When Al3Sc in Pm-3m (L12 structure, under a constant hydrostatic tension of 2 GPa, in tension along [111], other stresses relaxed, stress and strain counted from the hydrostatic state) is calculated with DFT-r2SCAN, the true tensile stress at 15% strain is 14.0 GPa, the true tensile stress at 17.5% strain is 14.2 GPa, the true tensile stress at 20% strain is 14.1 GPa and the true tensile stress at 22.5% strain is 13.9 GPa. We ran r2SCAN ΔSCF on r2SCAN+rVV10 geometries on an O atom (bonded to H and O; donating an H bond to O) of intact adsorbed H2O2 on clean (-111)-oriented monoclinic ZrO2 surface (0.75 nm⁻² coverage) (remark: not checked against measurements; at best metastable, as a reacted form is lower) and found that its initial-state effect on the oxygen 1s binding-energy shift with respect to O bound to H and O in gas-phase H2O2 is -0.17 eV. We ran rev-vdW-DF2 on the activated complex for nitrogen diffusion into the (100) face of tungsten (1.2 N/nm², most stable surface site ↔ most stable subsurface site within the top 2.15 Å) and found that its lower frequency of the two N modes orthogonal to the reaction coordinate in a rigid host is 615 1/cm and its higher of the two N vibrational frequencies perpendicular to the path (host atoms fixed) is 724 1/cm. We ran DFT-r2SCAN on CdSe in F-43m, no. 216 (fully relaxed (111)[11-2] shear deformation) and found that its lowest Christoffel eigenvalue ρv² over all propagation directions at 42% shear strain is 1.6 GPa.